Calculated properties

Compound	Space group	System	Method	Result
Pb₂ZnZr	P4/mmm, #123	1.5 GPa	HSE12s+SOC	lowest optical phonon frequency at Γ (imaginary shown as negative) 54.90 1/cm
cinnabar-type CdTe	P3₁21, #152	-	HSE06	lowest optical phonon frequency at Γ (imaginary shown as negative) 22.71 1/cm
Sn2CuIn	P4/mmm	on the lattice of Ag2CuIn	r2SCAN	lowest optical phonon frequency at Γ (imaginary shown as negative) -38.07 1/cm
Al₂LaPt₂Sc	P3̄m1, #164	12 GPa	rev-vdW-DF2	lowest optical phonon frequency at Γ (imaginary shown as negative) 88.93 1/cm
Rh₂V	Cmcm, #63	-	SevenNet-0 (machine-learned potential)	lowest optical phonon frequency at Γ (imaginary shown as negative) 61.89 1/cm
Au₂CuPd₆Zn₃	Cmmm, #65	10 GPa	PBEsol	lowest optical phonon frequency at Γ (imaginary shown as negative) 84.76 1/cm
Al₃GaGe₄Mn₄	I4mm, #107	-	PET-OMat-S (machine-learned potential)	lowest optical phonon frequency at Γ (imaginary shown as negative) 96.48 1/cm
CdMgSSe	P4/mmm, #123	-	PBEsol	lowest optical phonon frequency at Γ (imaginary shown as negative) 62.68 1/cm
NbS₂	R3̄m, #166	0.5 GPa	HSE06+D3(BJ)	lowest optical phonon frequency at Γ (imaginary shown as negative) 239.7 1/cm
Sr3N2	C2/m	-	r2SCAN	lowest optical phonon frequency at Γ (imaginary shown as negative) 40.23 1/cm
HgB2C8N8	P-3m1	+3% biaxial strain in the (0001) plane	r2SCAN+D3(BJ)	lowest optical phonon frequency at Γ (imaginary shown as negative) 47.97 1/cm
Al₂In₂NP₃	Pmm2, #25	-3% uniaxial deformation along [010]	r2SCAN	lowest optical phonon frequency at Γ (imaginary shown as negative) 67.02 1/cm
B₄P₃Sb	Amm2, #38	-0.75% uniaxial deformation along [001]	r2SCAN	lowest optical phonon frequency at Γ (imaginary shown as negative) 139.5 1/cm; mean phonon thermal conductivity κ_ph at a temperature of 300 K 163.0 W/m·K; direction-averaged lattice contribution to the thermal conductivity at 300 K with every element isotopically pure 185.0 W/m·K
ilmenite-type LiNbO3	R-3	-2% biaxial strain in the (11-20) plane	r2SCAN	lowest optical phonon frequency at Γ (imaginary shown as negative) 176.8 1/cm
GaPZr₂	Cmcm, #63	-	r2SCAN	lowest optical phonon frequency at Γ (imaginary shown as negative) 74.07 1/cm
Rb₄SSe	P4/mmm, #123	-1% isotropic strain within the (001) plane	GAM	lowest optical phonon frequency at Γ (imaginary shown as negative) 52.54 1/cm; average ε_∞ 3.277; n_∞ (orientational average) 1.810; birefringence (n_e − n_o) 0.002